Formula & Space group & Case & Method & Remark & Result \\
\hline
Ba$_{2}$ScO$_{4}$ & I4/mmm, no. 139 & - & r²SCAN & - & atomic volume 16.5 Å^3/atom \\
TiNb$_{5}$Ta$_{2}$C$_{6}$ & Amm2, no. 38 & - & GGA-PBEsol & - & electronic density of states near the Fermi level (within about 0.4 eV) 0.446 states/eV per atom; excess enthalpy over a mechanical mixture of Cmcm Ti$_{3}$TaC$_{3}$ and Cmcm Nb$_{3}$TaC$_{3}$ -6.771 meV per atom \\
CrIrNi (0 1 0) surface & P2$_{1}$/m, no. 11 & 4.2 Å thick film & PET-OMat-S (machine-learned potential) & - & E$_{surf}$ 2.36 J/m2 \\
B19 NbPt (1 0 0) surface & - & 6.9 Å thick film & GAM & doubtful: it includes the strain energy of another functional's geometry & E$_{surf}$ 2.29 J/m2 \\